Simulation summary

[LDA+U] Na2FeO3 (#36), +1% biaxial strain in the (001) plane (remark: doubtful): harmonic mean of the directional hole effective masses = 2.199 mₑ
[SevenNet-0+D3(BJ) (machine-learned potential)] InGaSeTe (P-6m2), +3.6% uniaxial strain along [11-20]: strain energy per atom = 3.137 meV atom⁻¹, longitudinal stress in uniaxial tension (+) or compression (−) = 0.968 GPa
[LDA] Bi2Te3 (bismuth telluride), 2D sheet: ionisation energy = 5.6 eV
[PBE0@PBE] Na2HfMoO6 (R3): calculated band gap Eg = 4.3 eV
[PBE] FeCo2Ni4Au (#25) (remark: doubtful: it includes the strain energy of another functional's geometry): E_f = 0.1 eV/atom
[r2SCAN] Sc2LuAlO6 (#146): lowest q = 0 optical phonon frequency ν_opt (minus sign if imaginary) = 160.6 cm⁻¹
[PBE] Fe6ZnSi (#10), +0.8% uniaxial strain along [100]: DOS within ~0.2 eV of EF = 0.630 states/eV per atom, spin polarization ratio near the Fermi energy = -5.05 %, highest spin moment of any atom = 2.492 Bohr magnetons, strain energy per atom = 0.585 meV atom⁻¹, longitudinal stress in uniaxial tension (+) or compression (−) = 2.131 GPa
[MACE-MPA-0 (machine-learned potential)] BeCd3O4 (#8): E_f = -1.4 eV/atom